Formula  Symmetry  System  Method  Result  lab value
Cu6SnWSe8  F-43m  -  DFT-r2SCAN  lattice constant a 11.29 Å; density 6.068 g/cm³; mean distance to the nearest neighbour 2.420 Å; mean distance from Se to its 4 nearest neighbours 2.435 Å  -
francium indium sulfide FrInS2  C2/c, #15  -  DFT-r2SCAN  lattice constant a 8.048 Å; lattice constant b 12.38 Å; lattice constant c 6.448 Å; density 4.589 g/cm³; mean distance to the nearest neighbour 2.794 Å; β of the conventional cell 115.1 °  -
SrMg2P2  P-3m1  +0.8% uniaxial strain along [0001]  DFT-r2SCAN  lattice constant a 4.287 Å; lattice constant c 7.314 Å; density 2.826 g/cm³; mean distance to the nearest neighbour 2.704 Å; shortest distance from Mg to its first shell of neighbours 2.592 Å; longest distance from Mg to its first shell of neighbours 2.642 Å  -
intermetallic Pd2Au  Immm, #71  -  DFT-r2SCAN  lattice constant a 2.814 Å; lattice constant b 3.976 Å; lattice constant c 8.450 Å; density 14.39 g/cm³; mean distance to the nearest neighbour 2.806 Å  -
cubic SnP  -  -  DFT-r2SCAN  lattice constant a 5.551 Å; density 5.813 g/cm³; mean distance to the nearest neighbour 2.775 Å; mean distance from Sn to its 6 nearest neighbours 2.775 Å  a = 5.536 Å (NaCl type, high-pressure phase quenched to ambient, powder X-ray diffraction), density 5.86 g/cm³ (NaCl type, high-pressure phase quenched to ambient, powder X-ray diffraction)
strontium nickel silicide SrNi2Si2  I4/mmm, #139  biaxial ε∥ = -2.4%, (001) plane  DFT-r2SCAN  lattice constant a 3.951 Å; lattice constant c 10.54 Å; density 5.271 g/cm³; mean distance to the nearest neighbour 2.450 Å; shortest distance from Si to its first shell of neighbours 2.267 Å; longest distance from Si to its first shell of neighbours 2.267 Å  -
yttrium scandium oxide YScO4  Cm, #8  -  DFT-r2SCAN  lattice constant a 6.687 Å; lattice constant b 3.558 Å; lattice constant c 5.945 Å; density 4.672 g/cm³; mean distance to the nearest neighbour 1.920 Å; β of the conventional cell 96.06 °  -
A15 V3Ir  -  biaxial ε∥ = +1.2%, (111) plane  DFT-r2SCAN  lattice constant a 4.777 Å; density 10.51 g/cm³; mean distance to the nearest neighbour 2.455 Å; shortest distance from V to its first shell of neighbours 2.389 Å; longest distance from V to its first shell of neighbours 2.948 Å; strain normal to the (111) plane -1.063 %  unstrained V3Ir (Cr3Si type, Pm-3n): a = 4.785 Å